First-principles data

At the rev-vdW-DF2 level, a (100) slab of PdLaSb2 (t ≈ 9 Å, outermost Sb atoms replaced with Bi) shows a density of states within about 0.2 eV of the Fermi energy of 0.618 states/eV per atom. At the DFT-HSE06 level, La2Sc2Ge2N (space group I4/mmm) shows a density of states within about 0.2 eV of the Fermi energy of 0.606 states/eV per atom.